{"compound": "MoO2(HPO4)·H2O", "space_group": "P2_1/m, #11", "method": "r2SCAN+rVV10 shifted to the HSE06 gap", "refractive index at long wavelengths": 1.78, "electronic permittivity": 3.15, "refractive index at 589 nm": 1.81, "birefringence at long wavelengths": 0.154, "birefringence at 589 nm": 0.160, "Abbe number": 28}